{"formula": "near-interface Si_C defect in SiO2/4H-SiC(1-100)", "case": "site coordinated to 4 Si in the 4H-SiC layer, at a distance of 0.7 Å from interface 1", "xc": "HSE06", "remark": "one site in one model; this method missed its lab check", "isotropic Si-29 hyperfine coupling of the atom with the most spin (charge state +1) [MHz]": -145.6}